Calculated properties

r²SCAN predicts that orthorhombic intermetallic YRuSn2 [#63] has a Ru–Sn nearest-neighbor distance of 2.72 Å and an Y–Ru nearest-neighbor distance of 3.02 Å. r²SCAN gives cubic uranium trisilicide [#221] (remark: metallic, and in good metals electrons carry most of the heat) a K/μ of 1.26, a compressional wave velocity of 5.54 km s⁻¹, a v_t of 3.44 km s⁻¹, a mean sound speed of 3.79 km s⁻¹, a Debye temperature (Θ_D) of 445 K and a minimal lattice thermal conductivity (k_min) of 1.1 W/(m·K). r²SCAN predicts that tetragonal neodymium osmium boride (NdOs4B4) [#86] has an occupation n_5d per Nd atom of 2.1, an occupied Nd 5d band centre relative to E_F of -2.95 eV, an occupation n_5d per Os atom of 6.8, an occupied Os 5d band centre relative to E_F of -3.52 eV, an occupation n_2p per B atom of 2.5 and an occupied B 2p band centre relative to E_F of -4.76 eV. r²SCAN+rVV10 predicts that MgHg4Te5 [I-4m2] has a K/μ of 3.19, a compressional wave velocity of 2.91 km s⁻¹, a v_t of 1.37 km s⁻¹, a mean sound speed of 1.54 km s⁻¹, a Debye temperature (Θ_D) of 141 K and a minimal lattice thermal conductivity (k_min) of 0.30 W/(m·K).